DFT results

Calculations on an O atom (neighbours In at 2.09 Å (which has 5 O), In at 2.18 Å (5 O), In at 2.29 Å (5 O), In at 2.45 Å (7 O); 2.47 Å from the defect) at an O vacancy holding one H (charge +1; as H on metal; the missing O was bonded to 3 In; nearest metals In at 1.6 Å, In at 2.2 Å, In at 2.4 Å, In at 3.1 Å and In at 3.8 Å) in amorphous In2O3 with LAK on r²SCAN geometries (remark: such values missed their lab check; a learned potential made the glass; includes a lasting rearrangement of the glass) yield a ¹⁷O C_Q of 2.86 MHz and an electric field gradient asymmetry parameter of 0.30.
With DD-PBE0, we obtain for interstitial O in amorphous InGaZnO4 (at a site where it rests at charge 0 as a peroxide ion, with O bonded to Ga at 1.91 Å, In at 2.63 Å, and O bonded to In at 2.17 Å, In at 2.24 Å) (remark: a learned potential made the glass; not checked against measurements, and a related check on crystals missed; a single hole may be bound too weakly; one site in one model; includes a lasting rearrangement of the glass; a lower form of another sort isn't counted) a U_eff of -1.18 eV.
Calculations on gaseous Rh(acac)2 (name: bis(acetylacetonato)rhodium) with ωB97X-D3(BJ) yield a center–ligand internuclear distance R(Rh–O) of 2.007 Å, a narrowest O–Rh–O angle of 87 deg and a largest ∠O–Rh–O of 180 deg.
Calculations on an isolated neutral V–Mn atom pair (lowest-energy electronic solution found, vs. two non-interacting atoms) with scalar-relativistic CCSD(T) (remark: not checked against measurements) yield an interaction potential at an internuclear distance of 0.25 Å of 6562.7 eV, an interaction potential at an internuclear distance of 0.3 Å of 4196.6 eV, an interaction potential at an internuclear distance of 0.35 Å of 2813.7 eV, an interaction potential at an internuclear distance of 0.4 Å of 1976.3 eV, an interaction potential at an internuclear distance of 0.45 Å of 1441.9 eV and an interaction potential at an internuclear distance of 0.5 Å of 1050.3 eV.
With r²SCAN-D4//ωB97X-D3(BJ), we obtain for the gas-phase dissociative ionization e⁻ + GeMeBr3 → GeMeBr2⁺ + Br + 2 e⁻ (remark: not checked against measurements) a 0 K thermochemical threshold energy of 10.85 eV.
Calculations on Fe substituting for Si (FeSi) in 3C-silicon carbide (uncharged) with HSE06 (partly with r²SCAN force constants) + T-matrix and Boltzmann transport (remark: the same calculation in r2SCAN missed its lab check; may not be converged in the phonon mesh; from a small supercell, whose images affect the defect strongly) yield a critical defect concentration for a 10% drop in κ$_L$ at 300 K of 7.2e+18 per cm³ and a critical defect concentration for a 50% drop in κ$_L$ at 300 K of 1.5e+20 per cm³.
With detailed balance with unit sticking on r²SCAN+rVV10//rev-vdW-DF2, we obtain for CH3CN adsorbed on Ni(111) (remark: the same calculation in rev-vdW-DF2 missed its lab check on binding energies) a desorption rate constant at 200 °C, log10(k/s⁻¹) of -1.7, a desorption rate constant at 300 °C, log10(k/s⁻¹) of 1.5 and a desorption rate constant at 400 °C, log10(k/s⁻¹) of 3.7.
With r²SCAN+rVV10, we obtain for the etch step *NH + HF(g) → F (on 1 Si) + *NH-H (HF splitting its H-F bond; once the site has reacted with 1 HF) on clean (10$\bar{1}$0) face of beta-Si$_3$N$_4$ (1.32 nm² surface cell) (remark: the surface is metastable, as it has a lower form) a r(N–H) (newly formed bond, product) of 1.02 Å.
Calculations on an adatom of Ru on free-standing monolayer 2H-WSe2 with dielectric-dependent range-separated hybrid r²SCAN (remark: the same atoms are lower as another defect; such values missed their lab check) yield a (0/1+) CTL above the VBM of 0.84 eV, a (0/1+) CTL below the CBM of 1.74 eV, a CTL (+1/0) w.r.t. vacuum of -4.93 eV, a (1−/0) CTL above the VBM of 2.07 eV, a (1−/0) CTL below the CBM of 0.51 eV and a CTL (0/-1) w.r.t. vacuum of -3.70 eV.
Calculations on the reaction SiH2SiH2* → 2 SiH2* on Si-terminated hexagonal MoSi2(10-11) with r²SCAN+rVV10//rev-vdW-DF2 (remark: the same calculation in rev-vdW-DF2 missed its lab check; the saddle has no imaginary mode on a rigid slab) yield an activation energy (E$_a$) relative to the adsorbed reactant state of 0.52 eV.
With HSE06 on r²SCAN+rVV10 geometries, we obtain for GaN in the flat-layer P6_3/mmc-type hexagonal structure (planarity imposed), 12.5% of cation sites occupied by B (no applied stress, one SQS realization with cell contents Ga$_{42}$B$_6$N$_{48}$) (remark: this method missed its lab check) a calculated E$_{gap}$ (counting any defect levels) of 3.25 eV.
With CCSD(T)//ωB97X-D3(BJ), we obtain for the electron-induced heterolytic cleavage HfClBr$_2$ → HfBr$_2$⁺ + Cl⁻ in the gas phase (remark: not checked against measurements) a 0 K thermochemical threshold energy of 9.08 eV.
With transition-state theory on optB88-vdW//r²SCAN+rVV10, we obtain for the reaction O-H* + MoO2Br2 → O-MoO2Br* + HBr at a full inhibitor layer of bis(dimethylamino)dimethylsilane (bound by SiMe2(NMe2)2 + H* → SiC4H12N* + C2H7N; 2.1 per nm²) on amorphous SiO$_2$ with 4.1 OH/nm² (1.45 nm² surface unit cell, gas-phase pressure of 10 Pa) (remark: not checked against measurements; an unconfirmed saddle; one patch of a glass that a learned potential made; the slab has a lower form; with estimated vibrations) a base-10 logarithm of the per-site net rate in s⁻¹ at 250 °C, assuming no competing reactions of -0.7, a base-10 logarithm of the per-site net rate in s⁻¹ at 400 °C, assuming no competing reactions of -0.8 and a base-10 logarithm of the per-site net rate in s⁻¹ at 550 °C, assuming no competing reactions of -0.8.
Calculations on inward C diffusion at Mo(110) (θ_C = 1.8 atoms/nm², lowest surface minimum → lowest subsurface minimum ≤ 2.15 Å deep) with BEEF-vdW + harmonic transition-state theory on rescaled rev-vdW-DF2 geometries and vibrations yield a lg(k/s⁻¹) at 200 °C of -5.1, a lg(k/s⁻¹) at 300 °C of -2.0 and a lg(k/s⁻¹) at 400 °C of 0.2.
With unimolecular rate theory on r²SCAN-D4//PBE0-D3(BJ), we obtain for gaseous Ru(dmbd)(CO)3 (10 Pa in 100 Pa of N2, dmbd: 2,3-dimethylbutadiene) (remark: the same calculation in ωB97M-V missed its lab check on main-group rates) a log10 of an upper bound on the total one-step unimolecular decomposition rate in s⁻¹ at 100 °C of -7.4, a log10 of an upper bound on the total one-step unimolecular decomposition rate in s⁻¹ at 200 °C of -1.9, a log10 of an upper bound on the total one-step unimolecular decomposition rate in s⁻¹ at 300 °C of 1.7, a log10 of an upper bound on the total one-step unimolecular decomposition rate in s⁻¹ at 400 °C of 4.2 and a lower-limit temperature for total one-step unimolecular decomposition at 0.01 s⁻¹ of 200 °C.
With HSE06 on r²SCAN geometries, we obtain for a Zn atom (bonded to 4 O; 2.72 Å from the defect) at interstitial H (charge +1; as a hydroxyl; nearest metals Ga at 2.4 Å, Zn at 2.4 Å, Zn at 2.4 Å, Zn at 2.7 Å and Zn at 2.9 Å) in amorphous oxide of Ga and Zn in the atomic ratio 1:2 (remark: such values missed their lab check; a learned potential made the glass; includes a lasting rearrangement of the glass) a ⁶⁷Zn quadrupolar coupling constant C_Q of 31.4 MHz.